Simulation summary

Within r²SCAN+U, Cs2F6KMo (Fm-3m) is found to have a Bader volume averaged over Cs sites of 34.9 Å³, a Bader volume averaged over K sites of 17.8 Å³, a Bader volume averaged over Mo sites of 12.4 Å³ and a Bader volume averaged over F sites of 16.0 Å³.

Within r2SCAN, CoMoZn2 (P4mm) is found to have a Bader volume averaged over Mo sites of 14.9 Å³, a Bader volume averaged over Co sites of 12.1 Å³ and a Bader volume averaged over Zn sites of 13.1 Å³.